Calculated properties

* beta-Ga2O3, pair made of F incorporated on the O sublattice and a Ga vacancy defect (F_O–Vac_Ga), charge -1, spin 1/2, on the Ga site with 4 O at a mean 1.84 Å and the O site with 3 Ga at a mean 1.91 Å, about Cs symmetry, nucleus: Ga with 6 O at 1.96 to 2.04 Å, part of the defect, 3.71 Å from the atom with the most spin: r2SCAN on HSE06 geometries (remark: the isotropic part lacks core polarization; in a test radical the isotropic part was over 25% off the all-electron value) isotropic hyperfine parameter a(⁶⁹Ga) -4.77 MHz, Ga-69 dipolar hyperfine constant A_dip (A∥ = A_iso + 2A_dip) 0.38 MHz
* a shorted capacitor of wurtzite AlN (0001) between RuO2-ended SrRuO3(001) electrodes, 8 cation planes thick, cubic perovskite SrRuO3 strained to fit the film, single domain: HSE06 band edges on the r2SCAN+rVV10 line-up (remark: this method missed its lab check; an electrode reconstructed; an interface reacted; sensitive to spin) electron injection barrier at the electrode from which the polarization points away 3.35 eV, E_C − E_F at the interface that the polarisation points towards 2.46 eV, hole Schottky barrier height with polarization pointing away from the interface 2.30 eV, hole barrier Φ_h at the interface with positive bound polarization charge 3.19 eV
* As substituting for Si at the coincidence interface of tetragonal MoSi2(110) with Si-terminated 3C-SiC(111), solute replacing the most open Si atom, one per 0.71 nm², 4:9 surface-cell coincidence, 0.1° rotation, strain on SiC -2% and -2.3%: r2SCAN (remark: not checked against measurements; an idealized interface, with no sites tried inside the SiC) bulk-to-segregation-site energy difference for the solute, substitutional in bulk MoSi2 as reference (negative = exothermic segregation) -0.57 eV
* amorphous In-Zn oxide (In:Zn = 1:2), In atom (neighbours O at 2.07, 2.11, 2.12, 2.16 and 2.16 Å; nearest metal Zn at 2.99 Å; 2.58 Å from the defect) at interstitial H (charge +1; as a hydroxyl; nearest metals Zn at 2.5 Å, Zn at 2.6 Å, In at 2.6 Å, In at 2.6 Å and Zn at 2.8 Å): HSE06 ΔSCF on r2SCAN geometries (remark: not checked against measurements; a learned potential made the glass; without the cell's charged background, about 0.2 eV higher per unit of positive charge) E_B(In 3d) − ⟨E_B(In 3d, defect-free film)⟩ 0.07 eV
* AlEt3 adsorbed on amorphous InGaZnO4 with 6.9 OH per nm², coverage 0.86 per nm², intact: r2SCAN+rVV10 (remark: one small patch, and a learned potential made the glass; the surface is metastable, as it has a lower form; at best metastable, as a reacted form is lower in r2SCAN+rVV10) Bader charge on the adsorbate (net, positive for electron loss) 0.02 e, adsorption-induced change in vacuum level, ΔE_vac 0.42 eV
* anatase TiO2 in I41/amd, Al on Ti's site next to F on O's site, charge 0, atom: Al with 5 O at 1.85 to 1.90 Å and 1 F at 1.91 Å, part of the defect: r2SCAN ground-state q_Bader(Al) 2.53 e
* C2H6 adsorbed on bare bixbyite In2O3(111), coverage 0.56 per nm², intact: HSE06-D3//r2SCAN+rVV10 adsorption energy (negative if bound) -0.43 eV
* the reaction CNH* → CN* + H* on Co/Si-terminated CoSi2(110): harmonic transition-state theory on optB88-vdW//rev-vdW-DF2 (remark: the same calculation in rev-vdW-DF2 missed its lab check on barriers) log10 of the rate constant of the forward reaction in s⁻¹ at 200 °C 4.4, log10 of the rate constant of the forward reaction in s⁻¹ at 300 °C 5.8, log10 of the rate constant of the forward reaction in s⁻¹ at 400 °C 6.8, log10 of the site-normalized backward rate constant in s⁻¹ at unit coverages, 300 °C 8.2
* gaseous RhH, name: rhodium monohydride: ωB97M-V//ωB97X-D3(BJ) E(cation//cation) − E(cation//neutral) -0.06 eV, energy change of the anion on relaxation from the neutral geometry 0.00 eV
* amorphous Ta2O5 with 4.7 OH per nm², reaction O-H* + Hf(OtBu)4 → O-Hf(OtBu)3* + tBuOH (Hf(OtBu)4 = tetrakis(tert-butoxo)hafnium), 1.27 nm² cell, gas at 10 Pa: transition-state theory on optB88-vdW//r2SCAN+rVV10 (remark: r2SCAN+rVV10 missed its lab check on sticking probabilities; a higher saddle may lie on the way; a lower path may exist; crowded by its periodic images; one patch of a glass that a learned potential made; the slab has a lower form) Arrhenius activation energy referenced to the adsorbed state at 250 °C 0.11 eV, log k (base 10, k in s⁻¹) for the surface reaction from the adsorbed state at 250 °C 10.8, log k_b (base 10, backward reaction, s⁻¹) at 250 °C 12.7, lg of the reactive collision probability at the surface at 250 °C 0.0
* baddeleyite (ZrO2), pair made of F incorporated on the O sublattice and N incorporated on the O sublattice (F_O–N_O), defect charge 0, O sites with CN = 3 (host O–Zr 2.05–2.16 Å) and CN = 4 (host O–Zr 2.15–2.27 Å): r2SCAN (remark: such values missed their lab check) ΔE_B(O 1s) relative to the perfect crystal (initial state, mean of 2 atoms 2.7 Å from the defect centre) -0.01 eV, initial-state O 1s core-level shift ΔE_B with respect to the perfect crystal for the atom at 2.8 Å from the defect centre -0.02 eV, initial-state O 1s core-level shift ΔE_B with respect to the perfect crystal for the atom at 2.9 Å from the defect centre 0.00 eV, ΔE_B(O 1s) relative to the perfect crystal (initial state, mean of 3 atoms 3.1 Å from the defect centre) -0.01 eV, initial-state O 1s core-level shift ΔE_B with respect to the perfect crystal for the atom at 3.3 Å from the defect centre 0.05 eV, initial-state O 1s core-level shift ΔE_B with respect to the perfect crystal for the atom at 3.9 Å from the defect centre 0.16 eV
* adsorbed cyclic CH2CH2CH2CH2CH2CH2 on the TiN(100) surface exposing both N and Ti: detailed balance with unit sticking on optB88-vdW//rev-vdW-DF2 (remark: the same calculation in rev-vdW-DF2 missed its lab check on binding energies) base-10 logarithm of the desorption rate constant in s⁻¹ at 200 °C 9.1, base-10 logarithm of the desorption rate constant in s⁻¹ at 300 °C 10.1, base-10 logarithm of the desorption rate constant in s⁻¹ at 400 °C 10.7
* Hf-site Cu in free-standing 1T-HfS2 single layer: rev-vdW-DF2 (remark: a lower bound, as the guest's own compounds aren't counted; not checked against measurements) neutral defect formation energy (Hf-rich, Cu from fcc Cu) 6.51 eV, neutral defect formation energy (S-rich, Cu from fcc Cu) 1.79 eV
* baddeleyite-type HfO2, Ag at an interstitial site (Ag_i): r2SCAN Q_Bader(Ag), q = +3 1.08 e, Q_Bader(Ag), q = +2 0.83 e, Q_Bader(Ag), q = +1 0.52 e, Q_Bader(Ag), q = -1 -0.26 e
* [Hf(OH)4(H2O)2](aq) + C5H8O2 ⇌ [Hf(C5H7O2)(OH)3(H2O)](aq) + 2 H2O, ligand, in any protonation state: acetylacetonate: ωB97M-V/C-PCM//B3LYP-D4 with no outer waters (remark: not checked against measurements, and ωB97M-V/SMD's mean absolute error on binding constants is 8.1 log units) logarithm of the equilibrium constant (log_10 K) at 25 °C 8.6
* Hf1 O4 Zr1 in Pc, N at an interstitial site (N_i), polar orthorhombic phase, Hf and Zr in alternate (001) planes, charge -2, spin 1/2, about C1 symmetry, nucleus: Zr with 1 N at 2.11 Å and 7 O at 2.14 to 2.61 Å, 2.11 Å from the atom with the most spin: r2SCAN on HSE06 geometries (remark: this charge is never the stable one; the isotropic part lacks core polarization; in a test radical the isotropic part was over 25% off the all-electron value) Zr-91 spin-dipolar hyperfine constant A_dip (A∥ = A_iso + 2A_dip) -1.24 MHz